Computed values

Task: estimate the PET-OMat-S (machine-learned potential) result for tetragonal intermetallic Ag$_2$Rh$_5$ (space group #139) (+3% uniaxial strain along [001]).
Answer: lowest Γ-point phonon frequency excluding acoustic modes (imaginary reported as negative) 56.65 1/cm